| compound | symmetry | functional | electron effective mass [m0] |
|---|---|---|---|
| KRb₃AuICl₂ | Pm | SOGGA | 0.73 |